Calculated properties

SrIrZn3 (P4/nmm), iridium-193 Mössbauer spectra; r2SCAN; iridium quadrupole splitting Δ: -1.76 mm/s; principal EFG component V_zz at the Ir site: -11.4 ×10²¹ V/m²; (V_xx − V_yy)/V_zz at the Ir site: 0.00
Sr2Pt3AuZn4 (P-4m2), 197Au Mössbauer spectrum; r2SCAN; gold quadrupole splitting Δ: 2.63 mm/s; principal EFG component V_zz at the Au site: 24.8 ×10²¹ V/m²; (V_xx − V_yy)/V_zz at the Au site: 0.00